Computed values

| compound | space group | case | functional | remark | result |
|---|---|---|---|---|---|
| Cs₂CuAuCl₂Br₄ | I4/mmm | - | r2SCAN | - | me* 0.31 mₑ |
| LaAu₂In | P6₃/mmc | - | HSE06 | - | computed band gap Eg 0.00 eV |
| Zn2PbSnTe4 | P2/m | - | PBEsol | - | average DOS within approximately ±0.4 eV of the Fermi level 0.268 states/eV per atom; arithmetic mean of the Voigt and Reuss shear moduli 18.38 GPa; Hill Young's modulus EH 49.44 GPa; Voigt-Reuss-Hill Poisson ratio ν_VRH 0.345; polycrystalline longitudinal sound velocity 3.233 km s⁻¹; polycrystalline shear wave velocity 1.574 km s⁻¹ |
| Ca2Rh4AlSi3 | P-4m2 | neutral Al vacancy, 40-atom cell, from the pure elements | PET-OMAD-S (machine-learned potential) | - | E_form 1.50 eV |
| Mn₃Ga₂Al | Cmmm | (100) slab, 7.6 Å thin film | r2SCAN | doubtful | average DOS within approximately ±0.2 eV of the Fermi level 0.567 states/eV per atom; spin polarization near the Fermi level -26.29 % |
| Ti₃TaIn₂ | P4/mmm | (110) slab, 9.3 Å thin film | HSE06 | - | computed band gap Eg 0.00 eV |
| V₄Fe₄Ir₅ | I4/m | (100) slab, 9.4 Å thin film | PBEsol | doubtful | computed band gap Eg 0.00 eV |
| TiNb₂Ru₆Al₃ | I4/mmm | neutral V_Ru (next to 4 Al and 4 Nb), 24-atom simulation cell, with respect to the elemental phases | SevenNet-0 (machine-learned potential) | - | E_form 1.37 eV |
| ordered Mg₀.₅Zn₀.₅Se | Pna2₁ | (010) slab, 8.2 Å thin film | HSE06 | - | EA 3.23 eV |
| ordered In₀.₂Ga₀.₈Sb | Imm2 | (100) slab, 6.6 Å thin film | HSE06 | - | IP 4.96 eV |
| CoPt₄ | - | thin (101̄1)-oriented layer, roughly 7 Å in thickness, a {733} face of the cubic parent, outermost platinum substituted with iridium | r2SCAN | - | average DOS within approximately ±0.2 eV of the Fermi level 1.125 states/eV per atom; spin polarization near the Fermi level -20.33 %; largest atomic spin magnetic moment 2.165 μ_B |
| Sn₂HgS₃ | I4/mmm | (110) slab, 11.5 Å thin film | PBEsol | - | specific surface energy 0.18 J m⁻² |
| Zr₂Pt₂SSe₇ | P3m1 | - | GFN1-xTB (tight binding) | doubtful: it relaxed to a cell whose proportions differ from the given one's by over 8% | average DOS within approximately ±0.4 eV of the Fermi level 0.986 states/eV per atom |
| Cu₂GeSe₃ | Cmc2₁ | (100) slab, 11.7 Å thin film | r2SCAN | - | specific surface energy 0.25 J m⁻² |
| VNbO₄ | P4̄2₁m | (100) slab, 7.0 Å thin film | PET-OMat-S (machine-learned potential) | - | specific surface energy 0.93 J m⁻² |
| cubic PdSe₂ | - | Ti_Pd, 1 of 8 replaced | rev-vdW-DF2 | doubtful: it includes the strain energy of another functional's geometry | substitution energy E_sub -1.65 eV |
| PdBr₃ | C2/m | two-dimensional (2D) nanosheet, 3L | r2SCAN+D3(BJ) | doubtful: the cells may differ in a second way, such as a distortion that only some of them made, so their differences needn't come from the stated change | cleavage energy 0.27 J m⁻² |
| MnPt₂Al | - | thin (110)-oriented layer, ~12 Å thick, outermost Al replaced by In | BEEF-vdW | - | work function φ 4.56 eV |
| BaPd₂Ge | P6₃/mmc | neutral V_Ge, 32-atom simulation cell | r2SCAN | - | mean radial shift ⟨Δr⟩ of the defect's first neighbours (negative if inward) -0.011 angstrom; maximum host-atom displacement Δr_max 0.025 angstrom |
| Pt₇AlGe₂ | I4/mmm | - | LDA | - | average DOS within approximately ±0.2 eV of the Fermi level 0.442 states/eV per atom |
| Ag₂GeSSe₂ | Cmc2₁ | Sb_Ge, 1 of 6 replaced | r2SCAN | - | substitution energy E_sub 0.73 eV |
| SrCaRuH₆ | F4̄3m | - | PBEsol | - | bulk modulus K 56 GPa |
| wurtzite MgS | P63mc | (11-20) surface, 18.1 Å film | HSEsol | - | computed direct band gap 4.406 eV |
| Ca₂Sc₂Sb₂P | I4/mmm | - | r2SCAN+SOC | - | computed band gap Eg 0.00 eV |